Calculated properties

| formula | case | theory | mean H–Al distance (defect H to 2 Al neighbours) [Å] |
|---|---|---|---|
| aluminum nitride | Vac(N)-H(i) complex, q = -2, point group Cs | RPBE at r2SCAN's lattice | 1.634 |